DFT results

compound & space group & system & theory & remark & result \\
\hline
hydroxylated (0001) surface of hexagonal La$_2$O$_3$ with 10.0 OH groups per nm² & - & F atom (bonded to 3 La of the surface) of reacted XeF2 (split into Xe (with no bond to the surface) and 2 × F (on La)), adsorption density 0.83 nm⁻² & r²SCAN on r²SCAN+rVV10 geometries & one of several forms of this termination; the surface is metastable, as it has a lower form; other products may be lower & Bader charge of F (ground state) -0.82 e \\
beta-Si3N4 & P63/m & B on Si's site next to Mg on Si's site, in its lowest form at each charge & hybrid DFT (HSE06) & the pair may not be bound; the supercell may bias an open shell's anisotropy; it may have changed its form; not checked against measurements & transition level above the valence band top at +2% biaxial strain in the (001) plane (-2/-3) 2.615 eV \\
Ge(110), with one F on each top Ge atom & - & etch step F(g) → F (on the site's own Ge), with the surface's Ge-Ge parted (the first reaction of F• near the Ge-Ge back bond of (*Ge)(*GeF)GeF2; once the site has reacted with 1 F2), 1.36 nm² cell & HSE06-D3(BJ)//r²SCAN+rVV10 & not checked against measurements & reaction energy (from the separated reactants to the product) -3.04 eV \\
HF$_2$⁻-induced splitting of the Si–N bond of the water-solvated silicon nitride cluster Si(NH$_2$)$_3$-NH$_2$ & - & 1 M etchant, 6 more waters treated explicitly, associative channel, distinct from the lowest-lying path found & LC-ωPBE-D3(BJ)/SMD//B3LYP-D4 & this method missed its lab check; ωB97M-V's Si-N barriers are far below those from measured etch rates & Gibbs energy barrier at 25 °C (largest rise from the reactants or any minimum reached first) 28.8 kJ/mol \\
VSi2 & P6222 & B migration by the interstitial mechanism, at the highest saddle for diffusion in three dimensions, B next to 3 Si and 3 V & DFT (r2SCAN) & - & Bader charge of B -1.40 e; Bader volume of B 10.3 Å³ \\
α-cristobalite SiO$_2$(101) surface with 2.4 OSi(CH3)3 and 2.4 OH groups per nm² & - & O atom (in a molecule with no bond to the surface; bonded to H and C; donating an H bond to O) of intact adsorbed EtCOOH, adsorption density 0.61 nm⁻² & r²SCAN on r²SCAN+rVV10 geometries & one of several forms of this termination; at best metastable, as a reacted form is lower & Bader charge of O (ground state) -1.27 e; Bader charge of O (with the core hole, counting its charge) -0.79 e; adsorbate's gain of Bader electrons with the core hole (which overstates the charge transfer) 0.11 \\
monoclinic ZrO2 & P21/c & Au on Zr's site, charge -2, spin 1/2, about C1 symmetry, nucleus: O with 2 Zr at 1.98 to 2.12 Å and 1 Au at 2.06 Å, 2.06 Å from the atom with the most spin & r²SCAN on HSE06 geometries & - & quadrupole coupling eQVzz/h of ¹⁷O -4.15 MHz; net spin on the atom (in its Voronoi cell) 0.092 electrons \\
isolated slab with 6 metal-atom layers built from bulk ferroelectric Pca21 Hf$_{0.5}$Zr$_{0.5}$O$_2$ in the (100) orientation & - & polarization along the c axis, alternating Hf/Zr layers, coverage of 2 NH$_3$ per 26 Å² on each surface & r²SCAN on r²SCAN+rVV10 geometries & not checked against measurements; sensitive to the arrangement of H & vacuum level at the polarization's positive face minus that at its negative face -0.32 eV \\
monoclinic HfO2 & P21/c & La on Hf's site next to interstitial Li, charge +1, spin 1/2, about C1 symmetry, nucleus: O with 1 O at 2.13 Å and 4 Hf at 2.18 to 2.73 Å, with the most spin & hybrid DFT (HSE06) & - & net p spin on the atom (in its PAW sphere) 0.501 electrons \\
zinc-blende GaAs & F-43m, cubic & As-site Sn (Sn$_{\mathrm{As}}$), charge state +1, 2 unpaired electrons, free-carrier scattering neglected, defect concentration 1 × 10²⁰ cm⁻³ & r²SCAN + T-matrix and Boltzmann transport & this method missed its lab check on dopants that give free carriers; the defect's scattering is probably a little low; leaves out scattering by the defect's spin or reorientation; rough, as its electronic state depends on the k-points; sensitive to a small gap between the defect's levels & mean phonon-defect scattering rate from the force-constant change alone (0.5 THz) 0.047 ns⁻¹; mean phonon-defect scattering rate from the force-constant change alone (1 THz) 1.0 ns⁻¹; mean phonon-defect scattering rate from the force-constant change alone (1.5 THz) 9.6 ns⁻¹; mean phonon-defect scattering rate from the force-constant change alone (2 THz) 57 ns⁻¹; mean phonon-defect scattering rate from the force-constant change alone (3 THz) 58 ns⁻¹; mean phonon-defect scattering rate from the force-constant change alone (4 THz) 11 ns⁻¹ \\
second saddle point along the reaction coordinate for Ge–Si cleavage by OH⁻ in water (SiGe modeled as a Ge(SiH$_3$)(OH)$_2$-SiH$_3$ cluster) & - & no further explicit waters, etchant at 1 mol/L, associative path; at this point: Ge-Si breaks & ωB97M-V/SMD//B3LYP-D4 & - & Ge-Si Wiberg bond order (bond to the leaving group) 0.07; intrinsic atomic orbital charge on the central Ge 1.31 e; intrinsic atomic orbital charge on the leaving Si -0.31 e \\
one Pt adatom at the triangular-microfaceted B step of the Hf(0001) surface & - & - & transition-state theory on r²SCAN+rVV10 with PBEsol's prefactor & this method missed its lab check on barriers; the slab's magnetism may be an artefact & rate per path of hopping on the terrace (25 °C) 1.9e+07 s⁻¹; rate per path of hopping on the terrace (100 °C) 2e+08 s⁻¹; rate per path of hopping on the terrace (250 °C) 2.8e+09 s⁻¹; rate per path of hopping on the terrace (400 °C) 1.2e+10 s⁻¹ \\
CuCl$_2$ surface with (001) orientation & - & top Cu atom (originally bonded to 4 Cl) carrying 2 OiPr (the surface has 2 Cl fewer), 1.67 nm² supercell & r²SCAN+rVV10 & a lower magnetic state may exist; a state may be metastable & Bader charge of the Cu atom 1.11 e; total Bader charge of the ligands -1.04 e; outward displacement of the Cu atom 0.41 Å; length of the Cu atom's shortest bond to the surface 2.33 Å; number of the Cu atom's remaining bonds to the surface 2 \\
dissociation of adsorbed CHC(CF$_3$)O into adsorbed CC(CF$_3$)O and H on Rh(100) & - & - & RPBE//rev-vdW-DF2 & not checked against measurements & reaction energy (each species adsorbed separately) 0.16 eV \\
bare tetragonal SrTiO3(001), TiO2-ended & - & ordered monolayer of the thiol C4H10S (R-SH → RS* + H*, R = butyl, H* on a surface anion), molecules packed at 3.3 per nm², 1 to a cell & optB88-vdW on rev-vdW-DF2 geometries & not checked against measurements & reaction energy per molecule (from the uncoated surface and the gas, negative if favourable) -1.48 eV \\
the reaction Al(C2H5)I* → Al(C2H5)* + I* on Al/Cu-terminated θ-CuAl2(101) & - & - & RPBE//rev-vdW-DF2 & - & activation barrier from the adsorbed reactant 0.24 eV \\